Computed values

Lu3H2O3I (space group R3m)
functional: r2SCAN+D3
magnetic moment: 0.00 μB per atom

AgZrTe5 (space group Cmcm, No. 63)
functional: r2SCAN+rVV10
magnetic moment: 0.00 μB per atom

ScI3Cl2 (space group C2/c, No. 15)
functional: r2SCAN+rVV10
magnetic moment: 0.00 μB per atom

CaLaTl2 (space group Fm-3m)
functional: DFT (PBE)
magnetic moment: 0.00 μB per atom

CsAu3 (space group R-3, No. 148)
functional: r2SCAN meta-GGA
magnetic moment: 0.00 μB per atom

BaZn (space group Pm-3m, No. 221)
functional: r2SCAN+rVV10
magnetic moment: 0.00 μB per atom

Li2ZnSn (space group F-43m, No. 216)
functional: r2SCAN+rVV10
magnetic moment: 0.00 μB per atom

Nb3Re3Si2B (space group P-62m, No. 189)
functional: r2SCAN meta-GGA
magnetic moment: 0.00 μB per atom

YCuOSe (space group P4/nmm)
functional: DFT-LDA
magnetic moment: 0.00 μB per atom

Cu2NiSn (space group F-43m)
functional: r2SCAN+rVV10
magnetic moment: 0.00 μB per atom

YIr3C (space group Pm-3m, No. 221)
functional: r2SCAN meta-GGA
magnetic moment: 0.00 μB per atom

BiTaNF5 (space group P21/m)
functional: r2SCAN meta-GGA
magnetic moment: 0.00 μB per atom

Rb2TlI3 (space group P-3m1)
functional: r2SCAN meta-GGA
magnetic moment: 0.00 μB per atom

KSr2GaTe4 (space group I-42m)
functional: HSE06 hybrid DFT
magnetic moment: 0.00 μB per atom

Sc2TcAg2 (space group I4/mmm)
functional: r2SCAN meta-GGA
magnetic moment: 0.00 μB per atom

CsLuS2 (space group P63/mmc, No. 194)
functional: HSE06 hybrid DFT
magnetic moment: 0.00 μB per atom